DFT results

HISS gives •Si(Si)_3 with added O near the interface between nitrided SiO2 and Si(001) (at a depth of 1.4 Å in the Si from interface 1) (remark: one site in one model; the site was built around H, so may be tight; a lower structure may be missing; the passivant also bonds to other atoms; the defect moves or rebonds away from this site; not checked against measurements) a passivation reaction energy ΔE_r (products minus reactants, O2 molecules as the atom reservoir, E_F at mid-gap of Si) of -3.26 eV and a ΔE_r of passivation by H2O releasing H2 (ΔE_r < 0 exothermic), E_F = midgap of Si of -0.50 eV.